First-principles data

At the PBEsol level, the band of the umbrella of CH3 bonded to Si (2 modes per cell) at the reacting site after the step O-H* + SiMe3Cl → O-SiMe2Cl* + CH4 on amorphous SiO2 with 4.1 OH per nm² (1.5 nm² cell) (remark: not checked against measurements; one small patch, and a learned potential made the glass; the product may have lower forms; rough, from few k-points) shows an infrared intensity per cell, sum of the two in-plane polarizations of 53 km/mol.

According to r2SCAN+rVV10, the band of the antisymmetric B-Cl stretch of Cl bonded to B (one mode per cell) at the reacting site after the step Si-H* + BCl3 → Si-BCl2* + HCl on Si(100)-(2×1):H with one H bonded to each Si of every dimer (slab model with a cell area of 1.2 nm²) (remark: not checked against measurements; this method's intensities are noisy on Si and Ge, and weak ones by twofold or more; the product may have lower forms) has an IR intensity per cell with the field normal to the surface of 19 km/mol.